Computed values

crystal  space group  case  functional  remark  ΔE$_{B}$(O 1s) relative to the same site in the perfect lattice [eV]  O 1s core-level shift with respect to the site-averaged pristine bulk value [eV]
monoclinic HfO$_{2}$  P2$_{1}$/c, monoclinic  silicon on the hafnium site (Si$_{\mathrm{Hf}}$), charge 0, atom: O with 3 Hf at 2.06 to 2.16 Å, 2.8 Å from the defect  HSE06 ΔSCF on r2SCAN geometries  such values missed their lab check  -0.84  -0.58